According to r²SCAN, In2Al8As5Sb5 (P1) has a lattice constant a of 4.249 Å, a lattice constant b of 7.365 Å and a lattice constant c of 17.52 Å.

At the PBEsol level, MgZr3Rh4 (R-3m) shows a density of states within about 0.2 eV of the Fermi level of 0.851 states/eV per atom, an elastic constant C11 of 217.1 GPa, an elastic constant C12 of 144.0 GPa, an elastic constant C13 of 117.2 GPa, an elastic constant C33 of 251.9 GPa and an elastic constant C44 of 8.87 GPa.

At the PET-OMat-S (machine-learned potential) level, a neutral Rh vacancy (5-fold site) in CaRh2Ge2 (P4/nmm) (30-atom cell, from the pure elements) shows a formation energy of 1.41 eV.

According to optB88-vdW, the (11-20) surface of TaWMo2P4 (P3m1) (6.4 Å film) has a density of states within about 0.2 eV of the Fermi level of 0.853 states/eV per atom.